At the DD-RSH-CAM level, a lanthanum substitutional on aluminum in Ga7AlAs8 in F-43m (atomically ordered alloy) (remark: this charge state isn't settled) shows a nearest-neighbour distance dNN of La (neighbour: As), charge +1 of 2.79 angstrom and a La off-site displacement, q = +1 of 1.06 angstrom.
At the DD-RSH-CAM level, a lanthanum substitutional on aluminum in Al8SbAs7 in F-43m (ordered alloy, 16e site, 4 As neighbours at a mean 2.48 Å) (remark: this charge state isn't settled) shows a nearest-neighbour distance dNN of La (neighbour: As), charge +1 of 2.85 angstrom and a La off-site displacement, q = +1 of 0.83 angstrom.